HSE06 on r2SCAN geometries predicts that an In atom (neighbours O at 2.09, 2.15, 2.21, 2.22, 2.24 and 2.63 Å; nearest metal Zn at 3.13 Å; 5.18 Å from the defect) at an O vacancy holding one H (charge 0; as H on metal; the missing O was bonded to 1 In, 1 Ga and 2 Zn; nearest metals Ga at 1.6 Å, In at 2.0 Å, Zn at 2.6 Å, Zn at 2.7 Å and Zn at 2.7 Å) in amorphous 5:1:6 indium-gallium-zinc oxide (remark: a learned potential made the glass; it may ionize in a larger cell; this form is never the stable one in HSE06) has a s contribution to the local spin moment in the PAW sphere of 0.005 electrons, an atomic p spin population (PAW sphere) of 0.002 electrons and a local d spin magnetization in the PAW sphere of 0.001 electrons.
LAK on r2SCAN geometries gives an O atom (neighbours Ga at 1.80 Å (which has 4 O), Ga at 1.85 Å (4 O), Zn at 1.97 Å (4 O); 2.37 Å from the defect) at an O vacancy (charge +1; the missing O was bonded to 2 Ga and 1 Zn; nearest metals Ga at 1.7 Å, Zn at 2.3 Å, Ga at 3.1 Å, Ga at 3.3 Å and Ga at 3.4 Å) in Ga-Zn-O in the amorphous phase (Ga:Zn at. ratio 2:1) (remark: a learned potential made the glass; it may ionize in a larger cell; this form is never the stable one in HSE06) a s contribution to the local spin moment in the PAW sphere of 0.011 electrons and an atomic p spin population (PAW sphere) of 0.060 electrons.